First-principles data

| Formula | Symmetry | System | Functional | Computed band-gap energy [eV] |
|---|---|---|---|---|
| In4S4TeSe | Imm2 | +3% shear strain between [010] and [001] | LDA | 1.33 |